compound & space group & case & functional & remark & formation enthalpy [eV atom⁻¹] \\
\hline
Ni4Sn3Sb & C2/c & - & SevenNet-l3i5 (machine-learned potential) & - & -0.26 \\
TiTaWCo & F-43m & - & TM & - & -0.11 \\
ordered NbS0.5Se0.5Te & P3m1 & P3m1 order with 4% unlike pairs & MACE-MPA-0 (machine-learned potential) & doubtful: it includes the strain energy of another functional's geometry & -0.68 \\
CoIn2SiO6 & R3 & - & GGA-PBEsol & - & -1.73 \\
Ti3SiC4 & P-6m2 & - & rev-vdW-DF2 & - & 0.19 \\
CrMnSe4 & C2/m & - & SevenNet-0 (machine-learned potential) & doubtful: it includes the strain energy of another functional's geometry & -0.40 \\
SrZrSbAsO8 & Cm & - & HSE & - & -2.17 \\
LiBiO2 & P21/m & - & WC & doubtful: it includes the strain energy of another functional's geometry & -1.50 \\